DFT results

Compound, Space group, System, Functional, Remark, Result, measured
karrooite (magnesium dititanate), "Cmcm, #63", -1% biaxial strain in the (100) plane, GFN1-xTB (tight binding), -, calculated smallest direct gap 1.784 eV, "unstrained MgTi2O5 (pseudobrookite, Cmcm): band gap 3.4 eV"
MnCoNi2, "Pmmm, #47", +1.5% uniaxial strain along [010], PET-OMat-S (machine-learned potential), -, "energy relative to the unstrained cell 0.965 meV/atom; uniaxial stress, positive in tension 1.935 GPa", -
Hf2TiCrN4, "P2/m, #10", -, DFT (LDA), -, density of states within about 0.2 eV of the Fermi level 0.367 states/eV per atom; spin polarisation near the Fermi level -29.05 %; largest spin moment on one atom 1.151 μB, -
Ba3Ti2SnO9, "Cmmm, #65", +0.75% biaxial strain in the (010) plane, rigid-ion Morse (force field), -, "energy relative to the unstrained cell 1.521 meV/atom; mean in-plane stress, positive in tension 2.434 GPa", -
B2 nickel monoaluminide, -, +0.5% biaxial strain in the (001) plane, DFT-PBE, -, lowest optical phonon at the zone centre (negative if imaginary) 288.0 cm⁻¹, -
NiAg, R-3m, +2% biaxial strain in the (11-20) plane, EAM (force field), -, "energy relative to the unstrained cell 6.893 meV/atom; mean in-plane stress, positive in tension 3.796 GPa", -
Y2ScInN4, "C2/m, #12", "+2% biaxial strain in the (100) plane, other dimensions held", DFT-PBE, -, "energy relative to the unstrained cell 13.03 meV/atom; mean in-plane stress, positive in tension 7.595 GPa", -
LiMnPO4, P-421m, -, revPBE, not the ground state, largest spin moment on one atom 4.632 μB; energy relative to the I-4 order 30.97 meV/atom, "LiMnPO4 (olivine, Pnma): ordered moment 5.2 μB (for Mn, neutron diffraction)"
Sc2In2BN5, "R3m, #160", -, DFT-PBE, doubtful: it includes the strain energy of another functional's geometry, energy of formation -0.27 eV per atom, -
PbSi3C4, "P3m1, #156", -, GFN1-xTB (tight binding), -, bulk modulus 175 GPa, -
CrNbVN3, "P-6, #174", -, DFT-PBEsol, -, density of states within about 0.4 eV of the Fermi level 0.414 states/eV per atom; spin polarisation near the Fermi level 51.90 %; largest spin moment on one atom 1.132 μB, -
HfZrSi8C10, "Cm, #8", -, PET-OMat-S (machine-learned potential), -, bulk modulus 186 GPa, -